Calculated properties

With HSE06 on r2SCAN geometries, we obtain for an In atom (neighbours O at 2.12, 2.18, 2.19, 2.28 and 2.50 Å; H at 1.83 Å; nearest metal Ga at 2.92 Å; 1.83 Å from the defect) at interstitial H (charge -1; as H on metal; nearest metals In at 1.8 Å, Zn at 2.0 Å, Zn at 2.4 Å, Zn at 2.5 Å and In at 3.2 Å) in amorphous InGaZnO4 of low density (5.24 g/cm³) (remark: such values missed their lab check, which had only other elements; a learned potential made the glass; usually not the lowest form at this charge) a quadrupole coupling C_Q of ¹¹⁵In of -267 MHz and a field-gradient asymmetry η of 0.41.